First-principles data

Task: estimate the PBE result for Ba₂O₆TiZr (#123).
Answer: E_f -3.18 eV atom⁻¹